Simulation summary

DFT-PBE predicts that TiNbC2 [P4/mmm] has a formation energy from the elements of -0.8 eV atom⁻¹.
DFT-PBE predicts that HfTiN2 [P4/mmm] has a formation energy from the elements of -1.7 eV atom⁻¹.
MACE-MPA-0 (machine-learned potential) gives TaNb2N3 [P-3m1] a formation energy from the elements of -0.9 eV atom⁻¹.
LAK predicts that GaAlO3 [R3c] has a formation energy from the elements of -2.7 eV atom⁻¹.
RPBE predicts that NiPtCu6 [Fm-3m] has a formation energy from the elements of -0.1 eV atom⁻¹.
PW91 gives HfWO4 [Pc] (remark: doubtful: it includes the strain energy of another functional's geometry) a formation energy from the elements of -2.6 eV atom⁻¹.
DFT-PBEsol gives TiVSi4 [Amm2] a formation energy from the elements of -0.5 eV atom⁻¹.
PBE+D4 predicts that In3Cu5O4 [C2/m] has a formation energy from the elements of -0.4 eV atom⁻¹.
DFT-PBE gives HfZr3O8 [Amm2] (remark: doubtful: it includes the strain energy of another functional's geometry) a formation energy from the elements of -3.4 eV atom⁻¹.
DFT-PBE predicts that rutile HfO2 has a formation energy from the elements of -3.5 eV atom⁻¹. In the lab, HfO2 (monoclinic, P21/c) shows a formation enthalpy of -1144.7 kJ/mol (298 K).
PBE+D3(BJ) gives Sn2S3Se [P3m1] a formation energy from the elements of -0.5 eV atom⁻¹.
DFT-PBE gives CuInO2 [P3m1] a formation energy from the elements of -0.8 eV atom⁻¹.
DFT-PBEsol gives MnNiSbI [P3m1] a formation energy from the elements of 0.0 eV atom⁻¹.
DFT-PBE gives MnGeP3 [Pnma] a formation energy from the elements of -0.1 eV atom⁻¹.
PBE+D3(BJ) predicts that Cu2CdSnO4 [P-3m1] has a formation energy from the elements of -0.7 eV atom⁻¹.
DFT-PBE gives ScRuP [P-62m] (remark: doubtful: it includes the strain energy of another functional's geometry) a formation energy from the elements of -1.2 eV atom⁻¹.